Simulation summary

Hg$_{2}$MgSe$_{3}$ in Imm2 | r²SCAN+rVV10 | formation energy from the elements: -0.62 eV/atom